{"formula": "palmierite-type Sr3V2O8", "xc": "r2SCAN+U", "net spin moment [μ_B/atom]": 0.0}
{"formula": "Na2Li9Ti19WB48", "sg": "P6mm", "xc": "r²SCAN", "net spin moment [μ_B/atom]": 0.0}